- Al1 N1, complex formed by a substitutional boron impurity at the aluminum site and a substitutional magnesium impurity at the aluminum site, charge 0, spin 1/2, about Cs symmetry, nucleus: B with 3 N at 1.47 to 1.54 Å, part of the defect, 2.77 Å from the atom with the most spin: DD-PBE0 on HSE06 geometries isotropic ¹¹B hyperfine coupling a -0.25 MHz, axial ¹¹B hyperfine coupling b (A∥ = a + 2b) 0.66 MHz, quadrupole coupling eQVzz/h of ¹¹B 3.59 MHz, net spin on the atom (in its Voronoi cell) 0.000 electrons
- h-BN (space group P6₃/mmc), complex formed by a substitutional magnesium impurity at the boron site and nitrogen on the boron site, at the measured lattice, charge +2, spin 1/2, about C1 symmetry, nucleus: B with 3 N at 1.43 to 1.44 Å, 1.43 Å from the atom with the most spin: r²SCAN on HSE06 geometries (remark: in a test radical the isotropic part was over 25% off the all-electron value) isotropic ¹¹B hyperfine coupling a -22.1 MHz, axial ¹¹B hyperfine coupling b (A∥ = a + 2b) 3.60 MHz
- Mg1 O1, complex formed by a substitutional boron impurity at the magnesium site and a substitutional fluorine impurity at the oxygen site, charge +1, spin 1/2, about Cs symmetry, nucleus: B with 3 O at 1.51 to 1.53 Å and 3 Mg at 2.53 to 2.54 Å, part of the defect and with the most spin: DD-PBE0 on HSE06 geometries isotropic ¹¹B hyperfine coupling a 607 MHz, axial ¹¹B hyperfine coupling b (A∥ = a + 2b) 37.9 MHz, quadrupole coupling eQVzz/h of ¹¹B -1.38 MHz, net spin on the atom (in its Voronoi cell) 0.657 electrons
- C (space group Fd3̄m), complex formed by a boron substitutional and a sulfur substitutional, charge 0, spin 1/2, about Cs symmetry, nucleus: B with 3 C at 1.55 to 1.56 Å and 1 S at 1.72 Å, part of the defect, 1.72 Å from the atom with the most spin: r²SCAN on HSE06 geometries (remark: in a test radical the isotropic part was over 25% off the all-electron value) isotropic ¹¹B hyperfine coupling a -8.91 MHz, axial ¹¹B hyperfine coupling b (A∥ = a + 2b) 0.67 MHz
- N2 O1 Si2 (space group Cmc2₁), complex formed by a substitutional boron impurity at the silicon site and a substitutional phosphorus impurity at the silicon site, charge +1, spin 1/2, about C1 symmetry, nucleus: B with 1 O at 1.43 Å and 3 N at 1.54 to 1.66 Å, part of the defect, 1.66 Å from the atom with the most spin: PBEsol on HSE06 geometries (remark: not fully relaxed) isotropic ¹¹B hyperfine coupling a -11.4 MHz, axial ¹¹B hyperfine coupling b (A∥ = a + 2b) 1.22 MHz, quadrupole coupling eQVzz/h of ¹¹B -0.81 MHz, net spin on the atom (in its Voronoi cell) -0.008 electrons
- zinc-blende SiC, complex formed by a substitutional boron impurity at the carbon site and a substitutional nitrogen impurity at the carbon site, 3C polytype, charge +1, spin 1/2, about Cs symmetry, nucleus: B with 4 Si at 1.91 to 1.98 Å, part of the defect and with the most spin: DD-PBE0 on HSE06 geometries isotropic ¹¹B hyperfine coupling a 7.08 MHz, axial ¹¹B hyperfine coupling b (A∥ = a + 2b) 21.3 MHz, quadrupole coupling eQVzz/h of ¹¹B 1.82 MHz, net spin on the atom (in its Voronoi cell) 0.297 electrons
- diamond cubic Si (space group Fd-3m), B on Si's site next to Se on Si's site, charge 0, spin 1/2, about Cs symmetry, nucleus: B with 3 Si at 2.07 Å and 1 Se at 2.38 Å, part of the defect, 4.1 Å from the atom with the most spin: DD-PBE0 on HSE06 geometries (remark: probably depends on the cell's size) isotropic ¹¹B hyperfine coupling a 7.81 MHz, axial ¹¹B hyperfine coupling b (A∥ = a + 2b) 4.72 MHz, quadrupole coupling eQVzz/h of ¹¹B 2.72 MHz, net spin on the atom (in its Voronoi cell) 0.085 electrons
- As1 Ga1, complex formed by a substitutional boron impurity at the gallium site and a vacant arsenic site, charge 0, spin 1/2, about Cs symmetry, nucleus: B with 3 As at 2.06 to 2.07 Å, part of the defect and with the most spin: r²SCAN on HSE06 geometries (remark: this charge is never the stable one; in a test radical the isotropic part was over 25% off the all-electron value) isotropic ¹¹B hyperfine coupling a 168 MHz, axial ¹¹B hyperfine coupling b (A∥ = a + 2b) 32.3 MHz
- alpha-quartz SiO₂, complex formed by a substitutional boron impurity at the silicon site and the sodium interstitial, charge +1, spin 1/2, about C1 symmetry, nucleus: B with 3 O at 1.35 to 1.39 Å, part of the defect, 2.57 Å from the atom with the most spin: DD-PBE0 on HSE06 geometries (remark: not fully relaxed) isotropic ¹¹B hyperfine coupling a -0.28 MHz, axial ¹¹B hyperfine coupling b (A∥ = a + 2b) 1.20 MHz, quadrupole coupling eQVzz/h of ¹¹B 3.54 MHz, net spin on the atom (in its Voronoi cell) -0.002 electrons